zinc-blende BN, interstitial hydrogen complexed with substitutional magnesium on the boron site, charge -1, spin 1/2, about C3v symmetry, nucleus: B with 4 N at 1.51 to 1.61 Å and 1 H at 1.61 Å, 1.61 Å from the atom with the most spin, mean of 3 alike by r2SCAN on HSE06 geometries (remark: this charge is never the stable one; in a test radical the isotropic part was over 25% off the all-electron value) → isotropic ¹¹B hyperfine coupling constant -0.18 MHz, A_dip(¹¹B) (A∥ = A_iso + 2A_dip) 1.90 MHz